Simulation summary

| compound | space group | case | method | remark | result |
|---|---|---|---|---|---|
| Cu2O | Pn-3m | N_O center | r2SCAN with HSE06 band edges | - | no. of unpaired e⁻ (charge 0) 1; no. of unpaired e⁻ (charge -1) 0.00 |
| PbTeO3 | P41 | interstitial Pb | r2SCAN with HSE06 band edges | further charges may be stable | no. of unpaired e⁻ (charge +4) 0.00; no. of unpaired e⁻ (charge +2) 0.00; no. of unpaired e⁻ (charge 0) 0.00; no. of unpaired e⁻ (charge -1) 1 |
| alpha-Bi2O2(SeO3) | Aem2 | Zr on Bi's site, site 8d at 0.11 0.09 0.47 | r2SCAN+rVV10 with HSE06 band edges | further charges may be stable | no. of unpaired e⁻ (charge +1) 0.00; no. of unpaired e⁻ (charge 0) 1 |
| BaTi5O11 | P21/c | F_O center, site 4e at 0.21 0.57 0.67 | r2SCAN with HSE06 band edges | further charges may be stable | no. of unpaired e⁻ (charge +1) 0.00; no. of unpaired e⁻ (charge 0) 1 |
| Ag3NbS4 | P-43m | Nb_i center | r2SCAN+rVV10 with HSE06 band edges | further charges may be stable | no. of unpaired e⁻ (charge +2) 1; no. of unpaired e⁻ (charge +1) 2; no. of unpaired e⁻ (charge 0) 3 |
| Sr2V2O7 | C2/m | Eu_Sr center | r2SCAN with HSE06 band edges | - | no. of unpaired e⁻ (charge +1) 6; no. of unpaired e⁻ (charge 0) 7 |
| InGaO3 | R-3 | O_i center | r2SCAN with HSE06 band edges | - | no. of unpaired e⁻ (charge +3) 1; no. of unpaired e⁻ (charge +2) 0.00; no. of unpaired e⁻ (charge +1) 1; no. of unpaired e⁻ (charge 0) 0.00; no. of unpaired e⁻ (charge -2) 0.00 |
| C15H10CdO6 | P2/c | S_O center, site 4g at 0.15 0.13 0.43 | r2SCAN+rVV10 with HSE06 band edges | - | no. of unpaired e⁻ (charge +1) 1; no. of unpaired e⁻ (charge 0) 0.00 |